Ba2Zn2BrF7 (P21/m)
functional: DFT (r2SCAN)
shear modulus G: 28 GPa
elastic modulus: 72 GPa